an extra Al atom in amorphous Ta2O5, charge +3, mean over cells by PBEsol on r2SCAN geometries (remark: not checked against measurements; a learned potential made the glass) => energy barrier to migrate 10 Å from the most stable site 2.35 eV
a-SiO2 with one OH per six Si and one extra Ge atom, 0 charge state, average over supercells by r2SCAN+rVV10 on r2SCAN geometries (remark: not checked against measurements; the glass is a bond-switching model) => energy barrier to migrate 10 Å from the most stable site 3.05 eV
excess Ni atom dissolved in P-doped SiO2 glass with P:Si of 1:8, 0 charge state, average over supercells by HSE06 on r2SCAN geometries (remark: not checked against measurements; the glass is a bond-switching model; an electronic state is unsure) => energy barrier to migrate 10 Å from the most stable site 2.09 eV
an extra Sn atom in hydrogenated amorphous silicon, with 10% H, charge 0, mean over cells by HSE06 on r2SCAN geometries (remark: not checked against measurements; a learned potential made the glass; a saddle is unconfirmed; a lower path may be missing; the glass settles at the lowest site, which raises the barrier) => energy barrier to migrate 10 Å from the most stable site 2.81 eV
amorphous Ge2As3Se5 with one added Ru atom, 0 charge state, average over supercells by r2SCAN+rVV10 on r2SCAN geometries (remark: not checked against measurements; a learned potential made the glass; the guest binds to a flaw of the glass in some cells; the glass settles at the lowest site, which raises the barrier; a lower path may be missing) => energy barrier to migrate 10 Å from the most stable site 2.27 eV
amorphous Hf2Si2O5N2 with one added Co atom, 0 charge state, average over supercells by r2SCAN (remark: not checked against measurements; a learned potential made the glass) => energy barrier to migrate 10 Å from the most stable site 1.83 eV
amorphous La2Si2O7 with one added Zn atom, +2 charge state, average over supercells by HSE06 on r2SCAN geometries (remark: not checked against measurements; a learned potential made the glass; a lower path may be missing) => energy barrier to migrate 10 Å from the most stable site 2.50 eV
an extra Rh atom in amorphous La2O3, charge +1, mean over cells by r2SCAN (remark: not checked against measurements; a learned potential made the glass; a lower path may be missing; the glass settles at the lowest site, which raises the barrier) => energy barrier to migrate 10 Å from the most stable site 2.85 eV
amorphous As2Se3 with one added Mo atom, +1 charge state, average over supercells by HSE06 on r2SCAN geometries (remark: the same calculation in r2SCAN missed its lab check; a learned potential made the glass; a saddle is unconfirmed; the guest binds to a flaw of the glass in some cells; a lower path may be missing; an electronic state is unsure) => energy barrier to migrate 10 Å from the most stable site 2.91 eV
amorphous ZnSnO3 with one added Co atom, +2 charge state, average over supercells by r2SCAN (remark: not checked against measurements; a learned potential made the glass; charge or spin leaves the guest in some cells) => energy barrier to migrate 10 Å from the most stable site 1.99 eV
single Pt impurity atom in fluorosilicate glass (FSG) (SiOF) with 7% F, 0 charge state, average over supercells by PBEsol on r2SCAN geometries (remark: not checked against measurements; the glass is a bond-switching model) => energy barrier to migrate 10 Å from the most stable site 1.39 eV
interstitial Ag atom in organosilicate glass (SiCOH) with 25% CH2 bridges, +1 charge state, average over supercells by r2SCAN (remark: not checked against measurements; the glass is a bond-switching model) => energy barrier to migrate 10 Å from the most stable site 0.74 eV
one Y interstitial in carbon-doped oxide (SiCOH) with a methyl-to-Si ratio of 1/3, +1 charge state, average over supercells by HSE06 on r2SCAN geometries (remark: not checked against measurements; the glass is a bond-switching model; a lower path may be missing; a saddle is unconfirmed) => energy barrier to migrate 10 Å from the most stable site 3.64 eV
an extra Ti atom in amorphous SiOₓ with x = 1.5, charge +1, mean over cells by r2SCAN+rVV10 on r2SCAN geometries (remark: not checked against measurements; the glass is a bond-switching model; charge or spin leaves the guest in some cells; an electronic state is unsure) => energy barrier to migrate 10 Å from the most stable site 1.47 eV
amorphous HfSiO4 with one added Li atom, +1 charge state, average over supercells by DD-PBE0 on r2SCAN geometries (remark: not checked against measurements; a learned potential made the glass) => energy barrier to migrate 10 Å from the most stable site 0.97 eV
a-SiO2 with one OH per six Si and one extra Ag atom, 0 charge state, average over supercells by r2SCAN+rVV10 on r2SCAN geometries (remark: not checked against measurements; the glass is a bond-switching model; a lower path may be missing) => energy barrier to migrate 10 Å from the most stable site 0.85 eV
Ni-atom interstitial in amorphous SiCN:H film material with hydrogen concentration of 21 at.%, 0 charge state, average over supercells by r2SCAN+rVV10 on r2SCAN geometries (remark: not checked against measurements; the glass is a bond-switching model; the guest binds to a flaw of the glass in some cells) => energy barrier to migrate 10 Å from the most stable site 2.34 eV
amorphous SrTiO3 with one added Ir atom, +1 charge state, average over supercells by r2SCAN+rVV10 on r2SCAN geometries (remark: not checked against measurements; a learned potential made the glass) => energy barrier to migrate 10 Å from the most stable site 3.16 eV
an extra Ge atom in amorphous TiO2, charge +4, mean over cells by r2SCAN (remark: not checked against measurements; a learned potential made the glass; a lower path may be missing) => energy barrier to migrate 10 Å from the most stable site 2.88 eV